rSCAN gives the Co-Ni-Ag compound Co3Ni2Ag (space group P-3m1) a calculated VBM–CBM gap of 0.00 eV.

LAK gives delafossite silver indium oxide (space group R-3m) (+0.5% isotropic strain within the (0001) plane) a calculated VBM–CBM gap of 0.99 eV. When unstrained AgInO2 (α, delafossite, R-3m) is measured, the band gap is 1.92 eV.

LDA (VWN) gives Pd7Cu3 (space group C2) a calculated VBM–CBM gap of 0.00 eV.

DFT-r2SCAN gives HfZrV2Si4 (hafnium zirconium vanadium silicide) (space group Pm) (in the HfZrTi2Si4 lattice) a calculated VBM–CBM gap of 0.00 eV.

DFT-PBE gives Sc2AlN3 (scandium aluminum nitride) (space group I4/mmm) (+1% axial strain in the [110] direction) a calculated VBM–CBM gap of 0.31 eV.

mBJ gives LuYO3 (lutetium yttrium oxide) (space group P3m1) (uniaxial strain ∥ [11-20]: +1%, transverse dimensions constant) a calculated VBM–CBM gap of 5.99 eV.

DFT-HSE06 gives SrFCl (space group P4/nmm) (in the SrFBr lattice) a calculated VBM–CBM gap of 6.77 eV.

r²SCAN+D3(BJ) predicts that HfTiSe4 (hafnium titanium selenide) (space group P-3m1) (remark: doubtful: the gap is so narrow that the bands may be crossed or inverted) has a calculated VBM–CBM gap of 0.11 eV.

optB86b-vdW predicts that PdNiGe2 (palladium nickel germanide) (space group Pmn2_1) (-2.4% (010) biaxial strain, out-of-plane dimension fixed) has a calculated VBM–CBM gap of 0.00 eV.

r²SCAN+D3(BJ)-ATM predicts that wurtzite aluminum nitride (space group P6_3mc) (under +2.4% shear between [0001] and [1-100]) has a calculated VBM–CBM gap of 4.91 eV. In experiments on unstrained AlN (P63mc), the band gap is 6.3 eV (direct).

AM05 predicts that Mg5Zn3O8 (magnesium zinc oxide) (space group R3m) (+1% isotropic strain within the (0001) plane) has a calculated VBM–CBM gap of 1.83 eV.

DFT-r2SCAN gives the Ni-Zn-Ga compound NiZnGa2 (space group P-3m1) a calculated VBM–CBM gap of 0.00 eV.

PBE0@PBE gives LaYAl2O6 (lanthanum yttrium aluminum oxide) (space group P4/mmm) (1.5 GPa) a calculated VBM–CBM gap of 5.61 eV.

GW (G0W0@LDA) gives zirconia (space group P4_2/nmc) (3 GPa) a calculated VBM–CBM gap of 5.77 eV. Experimentally, ZrO2 (tetragonal, P42/nmc) at ambient pressure has a band gap of 5.8 eV.

HSE06@PBE gives Mg3CdGe4O8 (space group Pm) a calculated VBM–CBM gap of 2.32 eV.

HSEsol predicts that Gd3YNi4Sb4 (gadolinium yttrium nickel antimonide) (space group P-43m) (12 GPa) has a calculated VBM–CBM gap of 0.40 eV.

r²SCAN+SOC predicts that the Ag-Cu-In compound AgCu2In (space group F-43m) (4 GPa) has a calculated VBM–CBM gap of 0.00 eV.

GW (G0W0@PBE) predicts that calcium titanate (space group Amm2) has a calculated VBM–CBM gap of 4.05 eV. Measurements on CaTiO3 (Pnma) find a band gap of 3.5 eV (powder).

TPSS gives VW4Si10 (space group I4/mmm) (at 6 GPa) a calculated VBM–CBM gap of 0.00 eV.

r²SCAN+D3(BJ) gives TaMo3S8 (tantalum molybdenum sulfide) (space group P-6m2) (-1.5% isotropic strain within the (0001) plane) a calculated VBM–CBM gap of 0.00 eV.

HSE06+D3(BJ) predicts that aluminum antimonide (space group P6_3/mmc) (0.5 GPa) has a calculated VBM–CBM gap of 0.00 eV. Experimentally, AlSb (phase not stated) at ambient pressure has a band gap of 1.6 eV (indirect, conduction minimum at X).

PBE+D3(BJ) predicts that magnesium oxide (space group Fm-3m) (+0.75% axial strain in the [110] direction) has a calculated VBM–CBM gap of 4.72 eV. As measured, unstrained MgO (rock salt, Fm-3m) has a band gap of 7.7 eV.

r²SCAN+D3(BJ) predicts that ZrTiSe4 (space group P2/m) (-0.75% biaxial strain in the (100) plane) has a calculated VBM–CBM gap of 0.00 eV.

DFT (LDA) predicts that SnSi11 (tin silicide) (space group R3) (in the GeSi11 lattice) has a calculated VBM–CBM gap of 0.16 eV.